{"formula": "clean Si-Co-Si trilayer-terminated CoSi2(111)", "case": "surface Co atom (bonded to 7 Si, and to 2 C of the adsorbate; 0.4 Å below the adsorbate-free surface's top heavy atom) beside intact adsorbed CpH, coverage 0.91 per nm²", "xc": "r2SCAN ΔSCF on r2SCAN+rVV10 geometries", "remark": "its lab check passed, but had no case like this; its calibration, in a metal, may not carry over", "Co 2p3/2 BE (vs. EF, one-point calibration to experiment) [eV]": 778.44}
{"formula": "bare Co(0001)", "case": "surface Co atom (bonded to 9 Co, and to C of the adsorbate; 0.1 Å above the adsorbate-free surface's top heavy atom; one of 3 alike) beside reacted AlMe2Cl (split into CH3Al (on Co), CH3 (on Co) and Cl (on Co)), coverage 1.19 per nm²", "xc": "PBEsol ΔSCF on r2SCAN+rVV10 geometries", "remark": "its lab check passed, but had no case like this; its calibration, in a metal, may not carry over; other products may be lower; about the mean of a spin-split line", "Co 2p3/2 BE (vs. EF, one-point calibration to experiment) [eV]": 778.22}